| Crystal | Case | Functional | Result |
|---|---|---|---|
| reactant complex of the gas-phase ligand exchange Ru(MeCp)2 + Al(CH3)3 → Ru(MeCp)(CH3) + Al(MeCp)(CH3)2 | S = 0 | ωB97X-D3(BJ) | interatomic distance R(Ru-C) for the bond cleaved during the reaction 2.15 Å; Ru-C Mayer bond order (bond broken by the reaction) 2.47; interatomic distance R(Al-C) for the bond cleaved during the reaction 1.98 Å; Al-C Mayer bond order (bond broken by the reaction) 1.06; Ru–C distance (bond formed in the reaction) 3.90 Å; MBO of the Ru–C bond that forms in the reaction 0.00 |
| the transition state of the gas-phase protolysis Ru(MeCp)2 + CH3OH → Ru(CH3O)(MeCp) + MeCpH | singlet path; MeCpH: 1-methylcyclopentadiene | ωB97X-D3(BJ) | r(Ru–C) for the bond being broken 2.17 Å; Mayer bond index of the breaking Ru···C bond 1.38; r(H–O) for the bond being broken 1.32 Å; Mayer bond index of the breaking H···O bond 0.32; Ru-O distance (forming bond) 2.09 Å; Mayer's bond order for the nascent ruthenium-oxygen bond 0.43 |